First-principles data

Calculations on Ni$_4$In$_3$Ga$_2$ in C2/m with DFT-r2SCAN yield a resistivity times mean free path along worst axis of 18.9 ×10⁻¹⁶ Ω m².
Calculations on Sc$_3$Mn$_3$Ge$_2$Si in P-62m with DFT-r2SCAN yield a resistivity times mean free path along worst axis of 122 ×10⁻¹⁶ Ω m².